[r²SCAN] Ti₂Mo [C2/m]: wavelength (dip in reflectance) = 550 nm, reflectance (dip in reflectance) = 52 %
[r²SCAN] Ca₆AgIn [I4/mmm]: wavelength (dip in reflectance) = 420 nm, reflectance (dip in reflectance) = 36 %
[r²SCAN] YAl4Sn [F-43m]: wavelength (dip in reflectance) = 460 nm, reflectance (dip in reflectance) = 70 %
[r²SCAN] MgNi2P2 [I4/mmm]: wavelength (dip in reflectance) = 560 nm, reflectance (dip in reflectance) = 38 %
[r²SCAN+rVV10] CaMgSb₂ [Pnma]: wavelength (dip in reflectance) = 560 nm, reflectance (dip in reflectance) = 35 %
[r²SCAN] Y8As3PS4 [R-3m]: wavelength (dip in reflectance) = 660 nm, reflectance (dip in reflectance) = 3 %
[r²SCAN] MgWB₄ [P6/mmm]: wavelength (dip in reflectance) = 480 nm, reflectance (dip in reflectance) = 40 %
[r²SCAN] HoPdTl [P-62m]: wavelength (dip in reflectance) = 450 nm, reflectance (dip in reflectance) = 44 %
[r²SCAN] Ta2Ru5Si [Pbam]: wavelength (dip in reflectance) = 610 nm, reflectance (dip in reflectance) = 49 %
[r²SCAN] La₆Al₂CO [Fm-3m]: wavelength (dip in reflectance) = 540 nm, reflectance (dip in reflectance) = 50 %
[r²SCAN] Hf₄RuRh₃ [I4/mmm]: wavelength (dip in reflectance) = 500 nm, reflectance (dip in reflectance) = 37 %
[r²SCAN] Ca₃YZn₄ [P4/mmm]: wavelength (dip in reflectance) = 580 nm, reflectance (dip in reflectance) = 45 %
[r²SCAN] BaCa₂Au₃ [Cmmm]: wavelength (dip in reflectance) = 480 nm, reflectance (dip in reflectance) = 25 %
[r²SCAN+rVV10] ordered La₃PTe₁.₅Se₀.₅ [C2/m]: wavelength (dip in reflectance) = 680 nm, reflectance (dip in reflectance) = 10 %
[r²SCAN] Sr₂Cu₄SnAs₃ [P-4m2]: wavelength (dip in reflectance) = 560 nm, reflectance (dip in reflectance) = 32 %
[r²SCAN] HfZrCN [R3m]: wavelength (dip in reflectance) = 500 nm, reflectance (dip in reflectance) = 16 %